Task: estimate the SG4 result for YVO4 (P4/nbm, tetragonal).
Answer: energy relative to the I41/amd phase 79.25 meV per atom